Calculated properties

melt-quenched amorphous hafnium scandium oxynitride (Sc/(Hf+Sc) = 0.48, N/(N+O) = 0.5) by r2SCAN+rVV10 (remark: a learned potential made the glass) => cv (harmonic, 100 K) 0.134 J/(g K), cv (harmonic, 150 K) 0.206 J/(g K), cv (harmonic, 200 K) 0.263 J/(g K), cv (harmonic, 250 K) 0.305 J/(g K), cv (harmonic, 300 K) 0.336 J/(g K), cv (harmonic, 400 K) 0.374 J/(g K)
melt-quenched amorphous Ge0.24Te0.76 by r2SCAN+rVV10 (remark: a learned potential made the glass) => cv (harmonic, 100 K) 0.175 J/(g K), cv (harmonic, 150 K) 0.196 J/(g K), cv (harmonic, 200 K) 0.205 J/(g K), cv (harmonic, 250 K) 0.209 J/(g K), cv (harmonic, 300 K) 0.212 J/(g K), cv (harmonic, 400 K) 0.214 J/(g K)
melt-quenched amorphous Ge0.05As0.11Se0.84 by r2SCAN+rVV10 (remark: a learned potential made the glass) => cv (harmonic, 500 K) 0.313 J/(g K), cv (harmonic, 600 K) 0.315 J/(g K)
melt-quenched amorphous Si0.5B0.22Mg0.18Al0.1O1.66 by r2SCAN+rVV10 (remark: a learned potential made the glass) => cv (harmonic, 500 K) 1.04 J/(g K), cv (harmonic, 600 K) 1.11 J/(g K)